r2SCAN with HSE06 band edges gives antisite S on the F sublattice in SrCuSF [#129] (remark: further charges may be stable) a unpaired electrons (charge 0) of 1 and a unpaired electrons (charge -1) of 0.00.

r2SCAN meta-GGA gives the (010) surface of AgHfF5 [Immm] (ending in F over AgHfF3, from the bulk band edges) an ionization energy of 7.32 eV.

r2SCAN meta-GGA predicts that a (001) slab of barium platinum antimonide (BaPt2Sb2) [#12] (top layer half a layer of Ba, then Sb and, on the other side, top layer half a layer of Ba, then Pt) has a mean surface energy of 0.87 J/m² and a mean tensile surface stress averaged over directions of -0.6 N/m.

r2SCAN meta-GGA predicts that the (101) surface of BaMn2P2 [I4/mmm] (ending in P over Mn) has a tensile surface stress averaged over directions of -0.2 N/m.

DD-RSH-CAM predicts that Ru replacing Sr in cubic SrTiO3 [#221] (remark: further charges may be stable; The perfect crystal gains by a distortion that a defect or a carrier set off in the larger supercell, so it is probably unstable at 0 K, and these numbers are for the undistorted form) has a transition level above valence band (+1/0) of 2.80 eV, a transition level below conduction band (+1/0) of 1.47 eV, a transition level above valence band (0/-1) of 3.75 eV, a transition level below conduction band (0/-1) of 0.51 eV, a transition level above valence band (-1/-2) of 4.06 eV and a transition level below conduction band (-1/-2) of 0.21 eV.

r2SCAN meta-GGA gives the O_P–P_O double antisite in InPO4 [#62] (charge: 0) (remark: ends as another defect, in which an exchanged atom lies far from the site that it was given) an energy to exchange two nearby atoms of 11.80 eV.

r2SCAN with HSE06 band edges predicts that a S-site vacancy in potassium sodium sulfide (KNaS) [#62] (under the most favorable growth conditions for the defect) (remark: further charges may be stable) has a formation energy with Fermi level in mid gap of 0.10 eV.

r2SCAN with HSE06 band edges predicts that Er on Zn's site in Zn8TeSe7 [F-43m] (site 16e at 0.62 0.62 0.62, in the growth that favours it most) has a formation energy with Fermi level in mid gap of 0.91 eV.

r2SCAN with HSE06 band edges gives Sc replacing Mg in tetragonal MgF2 (under the most favorable growth conditions for the defect) a formation energy with Fermi level at valence band top (charge +1) of -6.56 eV and a formation energy with Fermi level at valence band top (charge 0) of 1.16 eV.

r2SCAN meta-GGA gives a (001) slab of iron gallium germanide (Fe14GaGe) [#65] (top layer Fe2GaGe, then 4 Fe and, on the other side, top layer 4 Fe, then 4 Fe and 4 Fe) a mean surface energy of 1.96 J/m² and a mean tensile surface stress averaged over directions of 2.0 N/m.

r2SCAN with HSE06 band edges gives a Sr self-interstitial in Sr3BN3 [#123] (under the most favorable growth conditions for the defect) (remark: further charges may be stable) a formation energy with Fermi level in mid gap of 3.83 eV.

r2SCAN with HSE06 band edges gives C replacing O in barium titanium oxide (Ba4Ti3O10) [#42] (Wyckoff 8d, x = 0.24, y = 0, z = 0.27, optimal growth conditions for forming this defect) (remark: further charges may be stable) a formation energy with Fermi level at valence band top (charge -2) of 9.48 eV.

r2SCAN meta-GGA predicts that the (010) surface of Er4Pt9Al24 [P-1] (ending in Al over PtAl2 and, on the other side, ending in Er over PtAl, Al, 2 Al, PtAl, Al, Al, PtAl, 2 Al, Al, PtAl, Er, Al and PtAl2) has a mean surface energy of 1.76 J/m² and a mean tensile surface stress averaged over directions of 1.6 N/m.

r2SCAN with HSE06 band edges predicts that Sb replacing Te in RuAsTe [#14] has a unpaired electrons (charge 0) of 1 and a unpaired electrons (charge -1) of 0.00.

HSE06 hybrid DFT predicts that a (10-11)-oriented alpha-GaAsO4 surface (top layer half a layer of Ga, then GaO, from the bulk band edges) has an electron affinity of 4.76 eV.

r2SCAN+rVV10 with HSE06 band edges gives a H-site vacancy in Li(NH3)BH4 [#62] (4c position, (x, y, z) = (0.26, 0.25, 0.95), μi fixed by equilibrium with the crystal's decomposition products) a formation energy with Fermi level in mid gap of 1.04 eV.

r2SCAN meta-GGA gives a (010) slab of Y-Mg-Pd compound YMg11Pd [#12] (top layer 2 Mg, then 2 Mg and YMgPd) a work function of 3.53 eV.

r2SCAN+rVV10 predicts that BiCO3 [#166] has an energy above hull of 63 meV/atom, a cohesive energy of 5.11 eV/atom, a density of 6.72 g/cm³ and a formation energy with spin-orbit coupling of -1.295 eV/atom.

r2SCAN with HSE06 band edges gives a Sr-site vacancy in strontium calcium sulfide (SrCa5S6) [#12] a zero phonon line (electron capture at charge +2) of 2.45 eV, a relaxation energy (electron capture at charge +2) of 1.49 eV, a mean phonon energy (electron capture at charge +2) of 24 meV, a lower bound on the Huang Rhys factor (electron capture at charge +2) of 61.2, a classical barrier to nonradiative capture (electron capture at charge +2) of 0.15 eV and an emission peak if radiative (electron capture at charge +2) of 0.96 eV.

r2SCAN with HSE06 band edges gives Te on Pd's site in BaPdTeO6 [P312] (in equilibrium with the phases into which the crystal would decompose) (remark: further charges may be stable) a formation energy with Fermi level in mid gap of -0.14 eV.

HSE06 hybrid DFT gives a Nb-site vacancy in t-LaNbO4 a transition level above valence band (0/-2) of 2.53 eV and a transition level below conduction band (0/-2) of 3.24 eV.

HSE06 hybrid DFT gives Al replacing Hf complexed with Sr replacing Hf in polar orthorhombic HfO2 [#29] (remark: the host may rearrange around Al_Hf–Sr_Hf(0)) a binding energy (positive if they attract) (between neutral defects) of 1.26 eV.

r2SCAN meta-GGA gives a random alloy of CaSn0.25Ru0.75O3 [Pnma] a volume of 11.6 Å³/atom.

r2SCAN with HSE06 band edges predicts that As replacing Ge in TlAlGeS3 [#11] has a transition level above valence band (+1/-1) of 0.54 eV and a transition level below conduction band (+1/-1) of 0.57 eV.